compound, space group, case, functional, result
Mg2Sc2Ni, I4/mmm, -1% biaxial strain in the (001) plane, PBEsol, N(E) within ~0.2 eV of EF 0.591 states/eV per atom; ΔE vs. the undeformed cell 1.133 meV per atom; average in-plane stress (tensile positive) -0.673 GPa
Cr2CP2, R-3m, -, rVV10, elastic-constant Debye temperature TD 556.6 K